Calculated properties

[r2SCAN meta-GGA] Pd20Sn13 in C2: formation energy per atom = -0.50 eV/atom
[r2SCAN meta-GGA] trigonal Hg7MoP13 in No. 147: D_calc = 6.53 g/cm3, E_compound − E_competing phases = 198 meV/atom, cohesive energy per atom = 2.42 eV/atom
[DD-r2SCANH with spin-orbit coupling] tetragonal Al2MgGeAs4 in No. 121: computed electronic band gap = 1.87 eV
[HSE06 hybrid DFT] orthorhombic HfNF in No. 59: computed electronic band gap = 3.47 eV
[r2SCAN+rVV10] orthorhombic GaTi4Hf2CsSi9Te2 in No. 25: V/N = 17.9 Å^3/atom
[r2SCAN meta-GGA] trigonal Ga8In9Cu18GdO36 in No. 164 (remark: the magnetic order is undecided): maximum atomic magnetic moment μ_max = 6.84 μ_B, magnetization = 0.09 T, E(lowest non-FM order) − E(FM) = 0.0 meV per magnetic atom
[r2SCAN meta-GGA] rhombohedral Zr8PdP4Se8 in No. 160: net spin moment = 0.00 μB per atom
[r2SCAN meta-GGA] monoclinic BaCsSiTe3 in No. 12: net spin moment = 0.00 μB per atom